First-principles data

## V4CP2N in P-3m1
DFT (PBEsol) results
density of states N(E) averaged over approximately E_F ± 0.4 eV: 0.611 states/eV per atom

## Cu3AsSe4 in #121, P_Cu (site 2 of 2), 1-in-12 replacement
r2SCAN meta-GGA results
density of states N(E) averaged over approximately E_F ± 0.4 eV: 0.386 states/eV per atom

## ordered InP0.8Sb0.2 in #119
r2SCAN meta-GGA results
unit-cell edge length a: 4.270 Å
c-axis length: 30.12 Å

## Ti4CoCu3(100) in #107, film thickness 10.7 Å
DFT (PBEsol) results
workfunction: 4.31 eV

## Au4Ag5(100) in #139, film thickness 8.6 Å
r2SCAN meta-GGA results
remark: doubtful
workfunction: 4.36 eV

## Sr2Pt5Ag5 in #47, Cu_Ag (12-fold site), 1-in-10 replacement
SOGGA results
density of states N(E) averaged over approximately E_F ± 0.4 eV: 0.418 states/eV per atom

## IrCo6Ni5 in Immm, (001) surface, 5.2 Å film
DFT-LDA results
workfunction: 4.58 eV

## KLiHgF6 in #149, He_i^{0}, 27-atom supercell, referenced to the pure elements
HSE06 hybrid DFT results
remark: doubtful: it includes the strain energy of another functional's geometry
defect formation energy: 0.18 eV

## ScNi2Ge2(100) in #139, film thickness 5.8 Å
BEEF-vdW results
density of states N(E) averaged over approximately E_F ± 0.2 eV: 0.743 states/eV per atom

## Co2PtNi2Al3 in #65, V_Ni^{0}, calculated in a cell of 32 atoms
r2SCAN meta-GGA results
mean radial displacement of the defect's first coordination shell (positive outward): -0.038 Å
largest atomic shift in the host crystal: 0.201 Å

## HfRh6Sb in P4/mmm, neutral Sb vacancy, 32-atom cell
DFT-LDA results
density of states N(E) averaged over approximately E_F ± 0.4 eV: 0.898 states/eV per atom

## NdPd3S4 in #223, V_Nd^{0}, 32-atom supercell, referenced to the pure elements
SevenNet-l3i5 (machine-learned potential) results
defect formation energy: 5.79 eV